In2Rh2Sn (space group P-3m1)
functional: r2SCAN
formation energy: -0.48 eV per atom

Cl6Cs2Sn (space group P-3m1)
functional: HSE06
formation energy: -1.62 eV per atom

Fe5GaV4 (space group P4/mmm)
functional: MS-PBEl
remark: doubtful: it includes the strain energy of another functional's geometry
formation energy: -0.20 eV per atom

Al7Cr2Ga5Ti2 (space group I-42m)
functional: r2SCAN
remark: doubtful: it includes the strain energy of another functional's geometry
formation energy: -0.30 eV per atom